First-principles data

An ordered monolayer of the thiol C12H26S (R-SH → RS* + H*, R = dodecyl, H* on a surface anion) on bare rutile TiO2(110) (surface density 2.61 molecules per nm², 1 in each cell) was studied in r2SCAN+rVV10 on rev-vdW-DF2 geometries (remark: not checked against measurements; sensitive to the slab's thickness), where its ΔE_rxn per molecule (vs uncoated surface + gas, negative if favourable) equals -1.92 eV.